DFT-r2SCAN run on Pd3Na2P (P4332, #212) finished: calculated band gap = 0.00 eV
r²SCAN+U run on FeAlAs2O8 (C2, #5) finished: density = 3.20 g/cm³, energy above competing phases = 29 meV/atom
DFT-r2SCAN run on WTi4Ge5Sb5 (P4/n, #85) finished: shear modulus = 89 GPa, Young's modulus = 213 GPa
DFT-HSE06 run on ZrHf3O8 (P-1, #2) finished: calculated band gap = 5.54 eV